Calculated properties

At the r²SCAN level, InTi5Se2S6 (C2/m) shows a bulk modulus of 63 GPa.
According to r²SCAN, MgIn7 (Fm-3m) has a bulk modulus of 44 GPa.